crystal & case & theory & remark & segregation energy from a substitutional site in bulk NiSi (negative if bound) (most stable site) [eV] \\
\hline
Sb-for-Si substitution at the (111) twin interface in MnP-type NiSi & areal solute density 1/1.14 nm⁻² & GGA-PBEsol & not checked against measurements & -0.49 \\